Computed values

Mn3ZnTe4 [P-43m], on the lattice of ZnCd3Te4 by PBEsol -> magnetic moment 1.9 μB per atom